{"formula": "EuCo2Si2", "sg": "I4/mmm", "xc": "DFT-r2SCAN", "net magnetic moment μ [μB per atom]": 1.4}
{"formula": "MnMoF6", "sg": "R-3", "xc": "r2SCAN+U shifted to the HSE06 gap", "refractive index at 589 nm (E ⊥ c)": 1.63, "real part of the refractive index for E ∥ c at 589 nm": 1.66}
{"formula": "CoFe5(PO4)6", "sg": "R3", "xc": "r2SCAN+U shifted to the HSE06 gap", "long-wavelength refractive index": 1.88, "ion-clamped dielectric constant": 3.52, "n at 589 nm": 1.97, "birefringence in the long-wavelength limit": 0.009, "birefringence at 589 nm": 0.008, "Abbe number V_d": 10}
{"formula": "LaAgPb", "sg": "P63mc, no. 186", "xc": "DFT-r2SCAN", "ρλ product along the least favorable axis [×10⁻¹⁶ Ω m²]": 393}
{"formula": "Sc4As3", "sg": "I-43d, no. 220", "xc": "DFT-r2SCAN", "average volume per atom [Å³/atom]": 20}
{"formula": "ScMgCu4Zn2", "sg": "P4/mmm, no. 123", "xc": "DFT-r2SCAN", "nearest-neighbour Cu–Zn distance [Å]": 2.61, "nearest-neighbour Mg–Cu distance [Å]": 2.61, "nearest-neighbour Sc–Cu distance [Å]": 2.66}
{"formula": "La5AuIn4", "sg": "P4/mmm, no. 123", "xc": "DFT-r2SCAN", "DOS(E_F) [per eV per atom]": 0.73}
{"formula": "CsMgCl3", "sg": "P63/mmc, no. 194", "xc": "r2SCAN+rVV10", "number of electrons in occupied 5p states per Cs atom": 6.0, "normalized first moment of the occupied Cs 5p projected density of states about the VBM [eV]": -5.84, "number of electrons in occupied 3p states per Cl atom": 5.8, "normalized first moment of the occupied Cl 3p projected density of states about the VBM [eV]": -1.25}
{"formula": "Rb2U3WO12", "sg": "C2/m, no. 12", "xc": "r2SCAN+U", "number of electrons in occupied 5d states per W atom": 2.9, "normalized first moment of the occupied W 5d projected density of states about the VBM [eV]": -5.05, "number of electrons in occupied 2p states per O atom": 4.7, "normalized first moment of the occupied O 2p projected density of states about the VBM [eV]": -2.97}
{"formula": "Pd5InTe", "sg": "P4/mmm, no. 123", "xc": "DFT-r2SCAN", "reflectivity at 450 nm [%]": 58, "reflectivity at 550 nm [%]": 63, "reflectivity at 633 nm [%]": 67, "reflectivity at 650 nm [%]": 67}
{"formula": "Ca3Zn4Si4", "sg": "Immm", "xc": "DFT-r2SCAN", "ε_2^inter(0.5 eV)": 16, "ε_2^inter(0.75 eV)": 14, "ε_2^inter(1 eV)": 13, "ε_2^inter(1.25 eV)": 12, "ε_2^inter(1.5 eV)": 7.3, "ε_2^inter(2 eV)": 14}
{"formula": "YFe2Ni", "sg": "R-3m", "xc": "DFT-r2SCAN", "K_0 [GPa]": 111}